First-principles data

Crystal  Space group  Method  Result
olivine-type NaTmGeO4  -  r2SCAN shifted to the HSE06 gap  RI at 589 nm (along a) 1.75; nb(589 nm) 1.73; refractive index at 589 nm for light polarized along c 1.74
C6H5Ag2ClO5S  P21/c, monoclinic  r2SCAN+rVV10  hole mass parallel to the c-axis 1.5 mₑ; effective mass of holes in the b direction 2.8 mₑ
L12 AgAu3  -  DFT (r2SCAN)  ε1 at 633 nm -13; ε2 at 633 nm 1.9
MgPt7Sn2P2  I4/mmm, tetragonal  DFT (r2SCAN)  N(EF) 0.49 per eV per atom
SrLaPS  R3m, rhombohedral  hybrid DFT (HSE06)  calculated minimum direct band gap 1.76 eV; calculated fundamental gap including spin–orbit effects 1.48 eV
C15H10Cl2N4O2  P-1, triclinic  r2SCAN+rVV10  calculated minimum direct band gap 2.79 eV
V3MnRu2  P4/mmm  DFT (r2SCAN)  average Bader charge of V 0.95 e; average Bader charge of Mn -0.50 e; average Bader charge of Ru -1.17 e
La6Co2Rh  P-31m, trigonal  r2SCAN+rVV10  mean Bader atomic volume of lanthanum 33.7 Å3; mean Bader atomic volume of cobalt 24.4 Å3; mean Bader atomic volume of rhodium 30.5 Å3
Cs2MnH6  P63mc  r2SCAN shifted to the HSE06 gap  direct-transition absorption onset at α = 1 × 10⁴ cm⁻¹ 4.41 eV; calculated onset–gap separation (E_onset − E_gap) 0.05 eV; direct-transition absorption onset at α = 10 × 10⁴ cm⁻¹ 4.44 eV; optical absorption coefficient for vertical transitions at a wavelength of 589 nm 0.00 per μm; limiting efficiency of a 0.5-micrometre-thick solar cell based on the direct absorption spectrum 0.0 %
Ca3LaRhO6  R-3c, rhombohedral  DFT (r2SCAN)  rate of change of the band gap with pressure 11.1 meV/GPa; calculated slope of Eg versus the natural logarithm of volume -1.29 eV; calculated direct band gap deformation potential ∂Eg,dir/∂ln V -1.37 eV; K 117 GPa
AgCrZrS4  P2/m, monoclinic  DFT (r2SCAN)  average Bader charge of Ag 0.54 e; average Bader charge of Cr 1.40 e; average Bader charge of Zr 2.18 e; average Bader charge of S -1.03 e
Ti4Cr3Mn5  Amm2, orthorhombic  DFT (r2SCAN)  largest local spin moment inside an integration sphere 2.59 Bohr magnetons
RhPd2Sn4  R-3m, rhombohedral  DFT (r2SCAN)  interband ε2 at 3 eV 14; interband ε2 at 5 eV 7.8
WPd2Pt3  P2/m, monoclinic  DFT (r2SCAN)  density of states at the Fermi level with spin-orbit coupling 0.74 per eV per atom
La3Al5S12  Ia-3d, cubic  DFT (r2SCAN)  calculated band gap 2.44 eV
C14H8N2O4  Pc, monoclinic  r2SCAN+rVV10  number of electrons in occupied 2p states per C atom 2.6; DOS-weighted average of E − E_VBM over occupied C 2p states -4.78 eV; number of electrons in occupied 1s states per H atom 0.7; DOS-weighted average of E − E_VBM over occupied H 1s states -5.55 eV; number of electrons in occupied 2p states per O atom 4.6; DOS-weighted average of E − E_VBM over occupied O 2p states -3.06 eV
K2Na2IO6  C2/m, monoclinic  DFT (r2SCAN)  Nv at 300 K 1.5e+21 cm^-3; separation of the two highest valence bands in the VBM spin channel 0.00 eV; absolute energy difference between the majority- and minority-spin VBMs 0.11 eV
PtTe  R-3m, rhombohedral  r2SCAN+rVV10  dip position in the reflection spectrum 700 nm; reflectivity at the bottom of the spectral dip 56 %
PtAu2Zn  P4/mmm, tetragonal  DFT (r2SCAN)  CIE 1976 lightness 83; CIELAB red-green coordinate a* -4; color parameter b* 3; CIE 1976 a,b chroma 5
Ba2IrCuGa6  R-3m, rhombohedral  DFT (r2SCAN)  dip position in the reflection spectrum 670 nm; reflectivity at the bottom of the spectral dip 52 %
rock-salt SnSb  Fm-3m  r2SCAN+rVV10  light transmittance τv of a 10 nm layer 13 %; interband ε2 averaged over 800–2500 nm 46
Mg3ZrNi4  P4/mmm, tetragonal  DFT (r2SCAN)  worst-axis ρ0λ 34.8 ×10⁻¹⁶ Ω m²
NaScIn2I6  R3, rhombohedral  r2SCAN+rVV10  E_above_hull 50 meV/atom; E_coh per atom 2.96 eV atom⁻¹; density ρ 4.51 g/cm3; formation energy per atom including spin-orbit coupling -1.010 eV atom⁻¹
Zr3NiPtAuZn3  P-6, hexagonal  DFT (r2SCAN)  Drude plasma energy ħΩ_p 3.32 eV; RMS Fermi velocity 3.59 ×10⁵ m/s; interconnect figure of merit ρλ 17.1 ×10⁻¹⁶ Ω m²; lowest free-carrier plasma energy 2.22 eV; maximum plasma frequency 4.82 eV; electrical resistivity times electron mean free path (ρ·λ) for transport along the best axis 8.67 ×10⁻¹⁶ Ω m²